Computed values

O_i near the a-Al$_2$O$_3$/a-InGaZn$_4$O$_7$ interface (depth of 0.1 Å in amorphous Al$_2$O$_3$ from interface 1, 2 O neighbor(s) in charge state +2, 2 Al and 3 Zn neighbor(s) in charge state -2) was studied in TASK (remark: one site in one model; a metastable level in HSE06; the glass itself may hold the carrier; not converged with the cell's size; its depth differs with its charge; the same calculation in HSE06 missed its lab check), where its transition level above valence band of amorphous InGaZn4O7 (+2/+1) equals 0.32 eV. W_Zn + H near the interface of amorphous HfO$_2$ on amorphous InGaZn$_4$O$_7$ (in the amorphous HfO$_2$, 0.3 Å away from interface 1) was studied in DFT (r2SCAN) (remark: one site in one model; one charge is only metastable; the glass itself may hold the carrier; the passivant doesn't stay bonded at the defect; includes a wider rearrangement of the stack; the same calculation in HSE06 missed its lab check), where its transition level above valence band of amorphous InGaZn4O7 (+5/+4) equals 2.02 eV.